[harmonic transition-state theory on r2SCAN+rVV10//rev-vdW-DF2] the reaction MoOCl4* → MoCl4* + O* on Si-terminated Mo3Si(110) precovered with 5.9 CH3 per nm², 1.35 nm² cell (remark: the same calculation in rev-vdW-DF2 missed its lab check on clean surfaces' barriers; the layer rearranges into a higher form than its reference, and a lower one may exist; may be too fast, as any rise to the separated fragments isn't counted): log10(kf/s⁻¹) at 200 °C = 6.5, log10(kf/s⁻¹) at 300 °C = 7.6, log10(kf/s⁻¹) at 400 °C = 8.3, log10 of the reactive uptake coefficient at 300 °C, excluding site blocking by the layer = 0.0
[HSE06] cubic ordered Ga0.25Al0.75P (P-43m, No. 215), germanium replacing gallium, an ordered alloy (remark: this method missed its lab check on levels): zero-phonon line for hole capture in charge state 0 = 2.13 eV, structural relaxation energy after a defect of charge 0 captures a hole = 0.14 eV, mean energy of the phonons coupled to hole capture by a centre of charge 0 = 45 meV, lower-bound estimate of the Huang–Rhys parameter S for hole trapping in charge state 0 = 3.0, classical barrier ΔEb for non-radiative hole capture in the 0 charge state = 7.25 eV, photoluminescence peak energy for radiative recombination of a valence-band hole with the defect in charge state 0 = 1.99 eV